Simulation summary

wurtzite AlN (P63mc), Ta on Al's site, charge -1, spin 3/2, about Cs symmetry / r2SCAN on HSE06 geometries (remark: sensitive to the k-mesh) / net spin on all the Al atoms 0.60 electrons / net spin on all the N atoms 0.79 electrons / net spin on all the Ta atoms 1.62 electrons
corundum (Al2O3), point defect Co_Al, q = -1, S = 3/2, approximately C3 symmetry / DD-PBE0 on HSE06 geometries / net spin on all the Al atoms 0.01 electrons / net spin on all the Co atoms 2.74 electrons / net spin on all the O atoms 0.26 electrons